First-principles data

the gas-phase electron-impact dissociative ionization SiH₃ + e⁻ → H⁺ + SiH₂ + 2e⁻ was studied in CCSD(T)//ωB97X-D3(BJ) (remark: not checked against measurements), where its 0 K thermochemical threshold energy equals 16.53 eV.
Within r2SCAN-D4//ωB97X-D3(BJ), the gas-phase dissociative ionization e⁻ + SiCl3(NHMe) → SiCl3 + NHMe⁺ (rearranged) + 2 e⁻ (remark: not checked against measurements) is found to have a 0 K thermochemical threshold energy of 10.27 eV.
the gas-phase dissociative ionization e⁻ + ZrCl → Zr⁺ + Cl + 2 e⁻ was studied in r2SCAN-D4//ωB97X-D3(BJ) (remark: not checked against measurements; a ground state's spin is unsure; an atom's spin-orbit lowering may be too small), where its 0 K thermochemical threshold energy equals 11.45 eV.
the gas-phase dissociative ionization e⁻ + Ga(OEt) → Ga⁺ + OEt + 2 e⁻ was studied in CCSD(T)//ωB97X-D3(BJ) (remark: not checked against measurements; a structure keeps a stray imaginary mode), where its 0 K thermochemical threshold energy equals 10.11 eV.
Within CCSD(T)//ωB97X-D3(BJ), the gas-phase dissociative ionization e⁻ + tBu → CMe2⁺ + CH3 + 2 e⁻ (parent molecule: tert-butyl radical) (remark: not checked against measurements) is found to have a 0 K thermochemical threshold energy of 11.65 eV.
the gas-phase dissociative electron attachment e⁻ + La(vinyl)Cl2 → La(vinyl)Cl + Cl⁻ was studied in ωB97M-V//ωB97X-D3(BJ) (remark: not checked against measurements), where its 0 K thermochemical threshold energy equals 1.85 eV.
the gas-phase dissociative electron attachment e⁻ + SiMe3(CF3) → SiMe2(CF3) + CH3⁻ was studied in r2SCAN-D4//ωB97X-D3(BJ) (remark: not checked against measurements), where its 0 K thermochemical threshold energy equals 3.82 eV.
the POCl⁺ + Cl + 2e⁻ channel in electron ionization of gaseous POCl₂ was studied in CCSD(T)//ωB97X-D3(BJ) (remark: not checked against measurements), where its 0 K thermochemical threshold energy equals 12.57 eV.